crystal, symmetry, case, method, remark, result
wurtzite ZnO, -, "interstitial Fe atom (Fe_i), +2 charge state with 4 unpaired e⁻", HSE06 (partly with r2SCAN force constants) + T-matrix, not checked against measurements; the defect's scattering is probably a little low; a charged defect's resonance can depend on the cell's size; leaves out scattering by the defect's spin or reorientation, "frequency of the lowest phonon-scattering resonance, sharp or broad, determined from scattering phase shifts 1.7 THz"
OsAl, Pm-3m, "dissolved La, rich limits set by the pure elements or spontaneous vacancies, ignoring other compounds", RPBE on r2SCAN geometries, the same calculation in r2SCAN missed its lab check; this route is in doubt, "equilibrium activation energy for diffusion by the Os vacancy mechanism, relative to its most stable site (Os-rich limit) 3.64 eV; equilibrium activation energy Q for diffusion via Al vacancies in the Os-rich limit, measured from its lowest-energy site 5.49 eV; equilibrium activation energy Q for diffusion via Os vacancies in the Al-rich limit, measured from its lowest-energy site 2.91 eV; equilibrium activation energy for diffusion by the Al vacancy mechanism, relative to its most stable site (Al-rich limit) 7.67 eV"
HfZrO4, Pc, "Si on Hf's site next to W on Hf's site, polar orthorhombic phase, Hf and Zr in alternate (001) planes, charge -1, spin 3/2, about C1 symmetry, nucleus: Zr with 7 O at 2.06 to 2.30 Å, 3.34 Å from the atom with the most spin", r2SCAN on HSE06 geometries, hardly checked against measurements for such a metal; the isotropic part is numerically unsure by about 3 MHz; the isotropic part lacks core polarization; in a test radical the isotropic part was over 25% off the all-electron value, a_iso(⁹¹Zr) -5.18 MHz
otherwise clean GaAs(001)-β2(2×4) surface, -, "reaction PH2* + H* → PH* + H2(g) (elimination from an adsorbed fragment; the group's H leaves with the other site's H) at a threefold atom at the trench's edge and the dimer atom that it bears (Ga-PH2 and As-H), 2.55 nm² surface cell", r2SCAN+rVV10, not checked against measurements; the path's product lies well above the lowest, activation energy of the reverse reaction starting from the adsorbed products 0.68 eV
Ga2O3 (amorphous), -, "reaction Ga-O + NH3 → Ga-NH2 + H-O of one molecule with one Ga-O bond, single typical site: bond length 1.88 Å, Ga under attack with 4 O neighbors, departing O with 3 Ga neighbors and angles to the bond of 123° and 136°", r2SCAN on r2SCAN+rVV10 geometries, "barely checked against measurements; a learned potential made the glass; other bonds change too; probably about 0.2 eV too low, to judge by coupled cluster on molecules; the search is unsure in glasses with a metal; the attacked bond doesn't fully break", energy of the activated complex relative to the free gas and the bare glass 2.33 eV
ZrCpCl3* + AlCl2* → ZrCpCl2* + AlCl3* on Al-terminated D0_23-ZrAl3(110), -, -, harmonic transition-state theory on r2SCAN+rVV10//rev-vdW-DF2, the same calculation in rev-vdW-DF2 missed its lab check on barriers; no saddle was found on the path, "log10 of the forward rate constant in s⁻¹ at 200 °C, per site at unit coverages 11.9; log10 of the forward rate constant in s⁻¹ at 300 °C, per site at unit coverages 12.1; log10 of the forward rate constant in s⁻¹ at 400 °C, per site at unit coverages 12.3; log10 of the reverse reaction rate per site in s⁻¹ at unit coverages and 300 °C 7.5"
p(2×2) buckled-dimer reconstruction of clean Ge(100), -, "band of the rock of CH3 bonded to N (mixed with the antisymmetric N-C stretch of CH3 bonded to N; the 4th highest in wavenumber of 4 such; one mode per cell) at the reacting site after the step SiMe3(NMe2) → SiMe3* + NMe2*, cell area 1.3 nm²", r2SCAN+rVV10, the product may have lower forms, harmonic vibrational frequency 1066 cm-1; harmonic frequency with H replaced by D 828 cm-1
Al2O3/GaN(0001) interface, -, Al atom (bonded to 5 O at 1.82 to 2.05 Å; 2.2 Å from the defect's centre; 2.1 Å into the amorphous Al2O3 from the interface at the Ga face (0001) of GaN) at an O vacancy (charge 0; 1.1 Å into the amorphous Al2O3 from the interface at the Ga face (0001) of GaN) in a stack, HSE06 ΔSCF, atoms' shifts narrowly missed their lab check; one small model of the interface; the glass has partly ordered; the frozen core made Al's shifts 12% off in test molecules, aluminum 2p binding energy minus its average over the interior of the amorphous Al2O3 lacking the defect 0.10 eV